Computed values

Task: estimate the HSE06 result for WTaNbAl₉ (Fmm2, orthorhombic).
Answer: formation energy -0.3 eV per atom

Task: estimate the MACE-MPA-0 (machine-learned potential) result for ordered Sn₂.₅Si₀.₅Pb₂ (R3m, rhombohedral).
Answer: formation energy 0.2 eV per atom